Simulation summary

* gallium phosphide, phosphorus vacancy neighboring an interstitial hydrogen atom (V_P–H_i), +2 charge state, C_3v configuration: PBEsol at r2SCAN's lattice H–Ga bond length at the defect (64-site supercell, single k-point) 1.641 angstrom